Calculated properties

When the (1 0 0) surface plane of Au2Cu in No. 62 (d_slab = 8.3 Å) is calculated with HSE06 (remark: doubtful), the work function is 4.71 eV.
We ran r²SCAN on the (0 0 1) surface plane of Ca8Mg2Rh in No. 12 (d_slab = 6.7 Å) and found that its surface energy is 0.53 J/m².
We ran SevenNet-0 (machine-learned potential) on a neutral In-on-Ga antisite defect (In_Ga) (site 1 of 2) in ordered In0.25Ga0.5Al0.25P in No. 82 (40-atom cell, μi = μi(pure element)) and found that its formation energy is 0.56 eV.
We ran LDA on the (0 0 1) surface plane of Ga2Al in No. 123 (d_slab = 18.4 Å) and found that its work function is 4.44 eV.
We ran HSE06 on the neutral Y vacancy (V_Y) (14-fold site) in Y6FeIn2 in No. 189 (supercell size: 27 atoms) and found that its density of states within about 0.4 eV of the Fermi level is 0.648 states/eV per atom, its spin polarisation near the Fermi level is 2.58 %, its net spin moment of the cell is 3.223 μB and its largest spin moment on one atom is 3.056 μB.
We ran r²SCAN on the (1 0 0) surface plane of Ag2SbS3 in No. 44 (d_slab = 9.2 Å) and found that its electron affinity is 4.48 eV.
When Ti2Ir3Pt3 in No. 47 is calculated with HSE06, the density of states within about 0.4 eV of the Fermi level is 0.360 states/eV per atom.
When Bi incorporated on the Te sublattice (Bi_Te) (next to 2 Na and 3 Zr) in NaCuZrTe3 in No. 62 (1 out of 24) is calculated with SOGGA, the calculated gap between filled and empty levels is 0.000 eV.
We ran rev-vdW-DF2 on BaAu3Si in No. 11 and found that its density of states within about 0.4 eV of the Fermi level is 0.368 states/eV per atom.
We ran r²SCAN on the (11-20) surface plane of Fe5Ge in No. 164 (d_slab = 6.0 Å) and found that its work function is 4.65 eV.
We ran HSE06 on Ge substituting for Si (site 2 of 2) in W2TiSi2C5 in R3m (1 in 8) (remark: doubtful: the cell isn't fully relaxed) and found that its substitution energy is 1.21 eV.
When a neutral Ag-on-As antisite defect (Ag_As) in Ag2ZnAsS4 in No. 82 (32-atom cell, μi = μi(pure element)) is calculated with MACE-MPA-0 (machine-learned potential), the formation energy is 0.69 eV.
When neutral interstitial O (O_i) in Ga3N2P in No. 146 (24-atom cell, μi = μi(pure element)) is calculated with HSE06 (remark: doubtful: it includes the strain energy of another functional's geometry), the formation energy is -0.47 eV.
When the neutral Ti vacancy (V_Ti) in a sheet of HfTi2Te6 (36-atom cell, μi = μi(pure element)) is calculated with r²SCAN (remark: doubtful), the formation energy is 4.53 eV.
We ran HSE12+SOC on a neutral O interstitial in Ca2Ir2GaSi in P4mm (24-atom cell) and found that its density of states within about 0.4 eV of the Fermi level is 0.288 states/eV per atom.
We ran r²SCAN on Pb incorporated on the Al sublattice (Pb_Al) (site 1 of 3) in AgAl5 in No. 164 (1 out of 20) and found that its lattice constant a is 2.904 Å, its lattice constant c is 13.83 Å, its mean distance from the doped site to its 12 nearest neighbours is 2.953 Å and its change in volume per atom is 4.133 %.
When a neutral Pt-on-P antisite defect (Pt_P) (4-fold site) in Ca2MgPt7P3 in No. 119 (26-atom cell, μi = μi(pure element)) is calculated with HSE06 (remark: doubtful: it includes the strain energy of another functional's geometry), the formation energy is 2.89 eV.
We ran WC on Ga incorporated on the Si sublattice (Ga_Si) in WCoGe2Si2 in No. 123 (12.5% Ga substitution) and found that its density of states within about 0.4 eV of the Fermi level is 0.321 states/eV per atom.
When Cd incorporated on the Al sublattice (Cd_Al) (site 4 of 4) in Al7N2As5 in No. 8 (1 out of 14) is calculated with SCAN+rVV10, the substitution energy is 1.74 eV.
We ran LDA on the (11-20) surface of HgZnS2 in R3m (5.9 Å film) and found that its ionization energy is 6.03 eV.
When a neutral P interstitial in tetragonal GeP in I4mm (32-atom cell, P-rich) is calculated with PBEsol (remark: doubtful), the formation energy is 2.24 eV.
When the neutral F self-interstitial (F_i) in CaAgF4 in No. 15 (supercell size: 24 atoms) is calculated with MS0, the net spin moment of the cell is 1 μB and the largest spin moment on one atom is 0.611 μB.
We ran r²SCAN on RbAlSe2 in No. 15 and found that its hole mass (harmonic mean over directions) is 1.255 m_e and its median energy of the optical transitions is 6.896 eV.
We ran HSE06 on a neutral Zn-on-Mo antisite in Mo2Zn9Al3 in P-3m1 (42-atom cell, from the pure elements) (remark: doubtful: it includes the strain energy of another functional's geometry) and found that its formation energy is 2.49 eV.
When Ta incorporated on the Sr sublattice (Ta_Sr) in SrLa4 in No. 139 (1 out of 5) is calculated with PET-OMat-S (machine-learned potential), the substitution energy is 2.51 eV.
We ran r²SCAN+rVV10 on Ta incorporated on the Ca sublattice (Ta_Ca) in Ca2Pd2Si in No. 43 (1 out of 12) (remark: doubtful: it includes the strain energy of another functional's geometry) and found that its substitution energy is 3.43 eV.
We ran LDA on YRhAl5 in No. 123 and found that its elastic constant C33 is 212.1 GPa, its elastic constant C44 is 72.17 GPa and its Poisson's ratio (Hill average) is 0.231.
We ran r²SCAN on a neutral Rh-on-Al antisite in Hf3Rh2PdAl3 in P31m (27-atom cell, from the pure elements) and found that its formation energy is 0.54 eV.
We ran PBEsol on the (1 0 0) surface plane of SrCuGaSi2 in No. 119 (d_slab = 4.3 Å) (remark: doubtful) and found that its density of states within about 0.2 eV of the Fermi level is 0.635 states/eV per atom.
We ran r²SCAN on Sc3Cu4Si2 in P-62m and found that its density of states within about 0.2 eV of the Fermi level is 0.498 states/eV per atom.
We ran r²SCAN on ScPt6Al in P4/mmm and found that its lattice constant a is 3.944 Å and its lattice constant c is 7.835 Å.
We ran r²SCAN on Sn incorporated on the Al sublattice (Sn_Al) in HfRhAl in No. 62 (1 out of 8) and found that its density of states within about 0.4 eV of the Fermi level is 0.479 states/eV per atom.